Computed values

## Zr$_2$PtNiSi$_4$ (Pm, #6), at the lattice parameters of Ti$_2$PtNiSi$_4$
LDA results
average nearest-neighbour interatomic distance: 2.352 angstrom
average Zr-site bond length (first coordination sphere): 2.796 angstrom